Formula  System  Theory  Remark  Harmonic wavenumber [cm-1]  Anharmonic wavenumber (Morse estimate) [cm-1]  Harmonic wavenumber with D in place of H [cm-1]
OH-terminated amorphous SiO₂ (4.1 OH nm⁻²)  band of the antisymmetric C-H stretch of CH3 bonded to N (the higher in wavenumber of 2 such; one mode per cell) at the reacting site after the step O-H* + (O)2Hf(NEtMe)2* → (O)3Hf(NEtMe)* + HNEtMe (earlier: Hf(NEtMe)4 binds at O-H and loses NEtMe as HNEtMe, then the grafted group loses NEtMe as HNEtMe to another O-H), cell area 1.5 nm²  r²SCAN+rVV10  such values missed their lab check in r2SCAN+rVV10; one small patch, and a learned potential made the glass; the product may have lower forms  3093  2959  2290